DFT (r2SCAN) gives double perovskite Y2NiRuO6 a computed band gap Eg of 0.61 eV.